First-principles data

Sn3Si5 (P3m1, no. 156) by PET-MAD-S 1.6 (machine-learned potential) (remark: without LO-TO splitting) → highest phonon wavenumber at q = 0 (without LO–TO splitting) 454 1/cm
Au2In3Sb (R3m), -2.25% biaxial strain in the (0001) plane, other dimensions held by PBEsol (remark: doubtful) → strain energy per atom 13.46 meV atom⁻¹